Calculated properties

V2CuSn (Imm2) was studied in r2SCAN, where its magnetic moment equals 0.02 Bohr magnetons per atom. Within r2SCAN, monoclinic cobalt palladium germanide (CoPd3Ge4) (Pm) is found to have a volume per atom of 15.3 Å³/atom. Within r2SCAN, a (001) slab of orthorhombic CaNbO3 is found to have an E_surf of 1.34 J m⁻². Within r2SCAN, orthorhombic lutetium zirconium manganese boride (LuZrMnB6) (Pmma) is found to have a heat of formation of -0.77 eV/atom.